Relaxed structures from a DFT study of In on Zn's site next to Li on Zn's site in ZnSe (F-43m)

They can include metastable forms, forms that only their symmetry keeps from distorting, and reference structures, such as a clean host or a free molecule. Many lattices were held, and may come from another functional. Learned potentials proposed many of the starting structures, and made any amorphous part.

A supercell with the defect (1 In, 1 Li, 32 Se and 30 Zn atoms), relaxed in r2SCAN:
64
Lattice="0 11.333 0 -11.333 0 0 0 0 11.333" pbc="T T T"
Zn -5.663 -0.001 0.003
Zn -8.501 2.829 0.006
Zn -2.789 2.835 0.009
Zn -0.017 5.621 0.017
Zn -5.659 5.705 0.009
Zn -8.514 8.497 0.004
Zn -2.864 8.491 0.011
Zn -0.006 11.326 0.006
Se -9.904 1.406 1.408
Se -4.235 1.409 1.399
Se -7.072 4.25 1.404
Se -1.401 4.223 1.401
Se -9.932 7.086 1.405
Se -4.268 7.101 1.393
Se -7.1 9.935 1.4
Se -1.412 9.906 1.412
Zn -8.501 0.004 2.828
Zn -5.669 2.804 2.812
Zn -0.009 2.835 2.789
Zn -8.546 5.629 2.787
Li -2.766 5.734 2.766
Zn -5.624 8.538 2.751
Zn -2.827 11.325 2.827
Zn -0.011 8.491 2.864
Se -7.079 1.413 4.241
Se -1.399 1.409 4.236
Se -4.154 4.181 4.155
Se -9.931 4.25 4.247
Se -7.144 7.158 4.172
Se -9.909 9.937 4.243
Se -4.248 9.918 4.248
Se -1.393 7.101 4.267
Zn -8.549 2.789 5.624
In -5.643 5.631 5.644
Zn -2.75 8.538 5.624
Zn -5.66 0.002 5.66
Zn -2.811 2.804 5.669
Zn -0.009 5.705 5.658
Zn -8.539 8.54 5.694
Zn -0.003 11.332 5.663
Se -9.921 1.407 7.086
Se -4.241 1.413 7.079
Se -1.404 4.25 7.072
Se -9.909 7.091 7.093
Se -4.171 7.158 7.145
Se -7.077 9.929 7.078
Se -1.4 9.935 7.1
Se -7.158 4.17 7.158
Zn -2.828 0.005 8.501
Zn -5.624 2.789 8.549
Zn -0.005 2.829 8.5
Zn -2.787 5.628 8.546
Zn -8.543 5.694 8.544
Zn -5.693 8.54 8.54
Zn -0.005 8.496 8.514
Zn -8.506 11.328 8.505
Se -7.087 1.407 9.921
Se -1.407 1.406 9.904
Se -9.914 4.237 9.914
Se -4.247 4.25 9.931
Se -7.093 7.091 9.909
Se -1.405 7.086 9.932
Se -9.916 9.917 9.916
Se -4.243 9.938 9.91

A supercell with the defect (1 In, 1 Li, 32 Se and 30 Zn atoms), relaxed in HSE06:
64
Lattice="0 11.333 0 -11.333 0 0 0 0 11.333" pbc="T T T"
Zn -5.66 0 0.004
Zn -8.501 2.832 0.007
Zn -2.793 2.833 0.006
Zn -0.011 5.626 0.011
Zn -5.65 5.707 0.018
Zn -8.515 8.499 0.009
Zn -2.867 8.483 0.021
Zn -0.008 11.326 0.008
Se -9.902 1.403 1.409
Se -4.238 1.413 1.403
Se -1.39 4.215 1.39
Se -7.072 4.252 1.406
Se -9.932 7.087 1.408
Se -4.25 7.082 1.416
Se -7.094 9.931 1.405
Se -1.413 9.905 1.414
Li -2.733 5.692 2.734
Zn -8.498 0.003 2.83
Zn -5.669 2.81 2.817
Zn -0.006 2.832 2.792
Zn -8.543 5.632 2.789
Zn -5.617 8.531 2.755
Zn -2.825 11.327 2.825
Zn -0.02 8.483 2.867
Se -4.148 4.198 4.148
Se -7.082 1.417 4.248
Se -1.403 1.413 4.238
Se -9.932 4.252 4.248
Se -7.138 7.155 4.18
Se -9.913 9.934 4.242
Se -4.248 9.921 4.249
Se -1.415 7.082 4.25
Zn -8.55 2.796 5.63
In -5.635 5.633 5.635
Zn -2.755 8.531 5.617
Zn -5.661 0.004 5.661
Zn -0.004 0.001 5.661
Zn -2.817 2.811 5.67
Zn -0.018 5.706 5.65
Zn -8.54 8.542 5.696
Se -9.924 1.41 7.088
Se -4.248 1.417 7.082
Se -7.147 4.184 7.148
Se -1.406 4.252 7.072
Se -9.916 7.092 7.09
Se -4.18 7.154 7.138
Se -7.081 9.932 7.081
Se -1.404 9.932 7.094
Zn -8.509 -0.001 8.509
Zn -2.83 0.003 8.498
Zn -0.008 2.832 8.502
Zn -2.789 5.632 8.544
Zn -8.538 5.703 8.538
Zn -5.696 8.542 8.54
Zn -0.009 8.499 8.514
Zn -5.63 2.796 8.55
Se -7.088 1.409 9.924
Se -1.41 1.403 9.902
Se -9.908 4.24 9.908
Se -4.248 4.253 9.932
Se -7.09 7.093 9.916
Se -1.408 7.087 9.932
Se -9.917 9.917 9.917
Se -4.241 9.933 9.913

A supercell with the defect (1 In, 1 Li, 32 Se and 30 Zn atoms), relaxed in PBEsol:
64
Lattice="0 11.333 0 -11.333 0 0 0 0 11.333" pbc="T T T"
Zn -8.5 2.829 0.005
Zn -2.79 2.832 0.007
Zn -0.018 5.619 0.018
Zn -5.659 5.705 0.008
Zn -8.517 8.495 0.008
Zn -2.867 8.49 0.011
Zn -5.661 11.331 0.002
Zn -0.007 11.323 0.006
Se -9.904 1.405 1.406
Se -4.236 1.411 1.398
Se -1.402 4.218 1.402
Se -7.071 4.25 1.403
Se -9.935 7.084 1.406
Se -4.271 7.102 1.394
Se -7.1 9.935 1.4
Se -1.411 9.903 1.411
Zn -8.501 0.005 2.826
Zn -5.671 2.805 2.813
Zn -0.006 2.831 2.79
Zn -8.543 5.63 2.788
Li -2.764 5.735 2.765
Zn -5.626 8.54 2.756
Zn -2.821 11.327 2.82
Zn -0.011 8.49 2.867
Se -7.079 1.412 4.24
Se -1.398 1.41 4.235
Se -4.15 4.179 4.152
Se -9.931 4.251 4.245
Se -7.148 7.164 4.168
Se -9.908 9.938 4.241
Se -4.243 9.923 4.243
Se -1.393 7.102 4.271
Zn -8.547 2.79 5.624
In -5.645 5.628 5.645
Zn -2.755 8.54 5.625
Zn -5.656 0.003 5.657
Zn -2.812 2.803 5.672
Zn -0.008 5.704 5.659
Zn -8.538 8.541 5.696
Zn -0.003 11.33 5.661
Se -9.922 1.406 7.085
Se -4.24 1.412 7.08
Se -1.403 4.25 7.071
Se -9.911 7.093 7.094
Se -4.167 7.164 7.147
Se -7.076 9.932 7.076
Se -1.4 9.935 7.1
Se -7.164 4.166 7.164
Zn -2.826 0.005 8.501
Zn -5.624 2.79 8.548
Zn -0.005 2.829 8.5
Zn -2.788 5.629 8.543
Zn -8.543 5.698 8.543
Zn -5.695 8.541 8.539
Zn -0.008 8.495 8.517
Zn -8.506 11.327 8.505
Se -7.086 1.406 9.921
Se -1.406 1.406 9.905
Se -9.914 4.236 9.914
Se -4.246 4.251 9.931
Se -7.093 7.093 9.911
Se -1.407 7.083 9.935
Se -9.916 9.917 9.916
Se -4.241 9.938 9.909

A supercell with the defect (1 In, 1 Li, 32 Se and 30 Zn atoms), relaxed in RPBE:
64
Lattice="0 11.333 0 -11.333 0 0 0 0 11.333" pbc="T T T"
Zn -8.497 2.832 0.001
Zn -2.787 2.838 0.013
Zn -0.032 5.615 0.032
Zn -5.647 5.704 0.018
Zn -8.516 8.49 0.007
Zn -2.866 8.483 0.02
Zn -5.66 11.33 0.002
Zn -0.005 11.324 0.007
Se -9.906 1.413 1.405
Se -4.234 1.409 1.398
Se -1.433 4.241 1.432
Se -7.068 4.251 1.403
Se -9.938 7.082 1.407
Se -4.249 7.081 1.419
Se -7.099 9.933 1.4
Se -1.41 9.902 1.412
Zn -8.5 0.009 2.826
Zn -5.66 2.814 2.813
Zn -0.014 2.839 2.787
Zn -8.543 5.628 2.787
Li -2.772 5.738 2.772
Zn -5.621 8.535 2.753
Zn -2.823 11.324 2.824
Zn -0.018 8.482 2.869
Se -4.131 4.207 4.131
Se -7.072 1.419 4.238
Se -1.398 1.41 4.234
Se -9.932 4.25 4.245
Se -1.419 7.081 4.249
Se -7.147 7.163 4.167
Se -9.91 9.934 4.237
Se -4.247 9.919 4.247
Zn -8.547 2.791 5.622
In -5.64 5.63 5.64
Zn -0.019 5.703 5.646
Zn -2.753 8.535 5.621
Zn -5.657 0.005 5.657
Zn -2.813 2.814 5.659
Zn -8.539 8.539 5.696
Zn -0.002 11.33 5.66
Se -9.919 1.405 7.086
Se -4.238 1.419 7.072
Se -1.403 4.25 7.069
Se -9.916 7.085 7.084
Se -4.168 7.163 7.147
Se -7.074 9.929 7.075
Se -1.4 9.932 7.099
Se -7.161 4.169 7.161
Zn -2.827 0.008 8.5
Zn -5.622 2.792 8.546
Zn -0.003 2.83 8.498
Zn -2.787 5.628 8.543
Zn -8.545 5.699 8.544
Zn -5.695 8.539 8.54
Zn -0.007 8.49 8.515
Zn -8.505 11.324 8.505
Se -7.085 1.405 9.919
Se -1.406 1.41 9.907
Se -9.921 4.241 9.92
Se -4.244 4.251 9.932
Se -7.086 7.086 9.916
Se -1.407 7.083 9.938
Se -9.915 9.914 9.916
Se -4.237 9.933 9.912
